When C bound to the Ti vacancy in AlTiN2 (I41/amd) (CN = 1 (N) for C, one Al relocated to an Ti site, host N pushed off lattice sites) is calculated with DFT (r2SCAN) (remark: not checked against measurements; a site further from the vacancy may bind it more; the lone vacancy reconstructs, with one Al atom moved from its own site to a site of Ti), the binding energy Eb between the vacancy and the C interstitial (zero-point vibrations omitted, positive if binding is favourable) is 0.02 eV and the Eb of interstitial C to the vacancy (with ZPE, Eb > 0 for attraction) is 0.02 eV.